Simulation summary

| crystal | symmetry | case | method | remark | result |
|---|---|---|---|---|---|
| Pb3HgSe4 | No. 123 | - | PET-OMAD-S (machine-learned potential) | - | volume per atom 27 Å^3/atom |
| CrFe5Pd2 | No. 139 | on the lattice of CrFe5Cu2 | DFT (PBEsol) | doubtful | mean nearest-neighbor separation 2.412 Å; average Pd-site bond length (12 nearest neighbors) 2.552 Å |
| Sc3NiZn2 | No. 123 | - | DFT-LDA | - | formation energy from the elements -0.4 eV per atom |
| GeSi8C | No. 160 | - | SevenNet-l3i5 (machine-learned potential) | - | volume per atom 19 Å^3/atom |